Calculated properties

1. diamond cubic silicon, defect pair of an interstitial oxygen atom and an interstitial hydrogen atom, charge 0, spin 1/2, about Cs symmetry, nucleus: Si with 4 Si at 2.35 to 2.36 Å, 3.51 Å from the atom with the most spin, mean of 2 alike: PBEsol on HSE06 geometries (remark: this charge is never the stable one; probably depends on the cell's size) Voronoi spin population of the atom 0.019 electrons
2. 4H-SiC in P63mc, vacancy of C, 4H polytype, charge +1, spin 1/2, on the quasi-cubic site of C, about Cs symmetry, nucleus: Si with 4 C at 1.88 to 1.89 Å, 5.1 Å from the atom with the most spin: r²SCAN on HSE06 geometries Voronoi spin population of the atom 0.005 electrons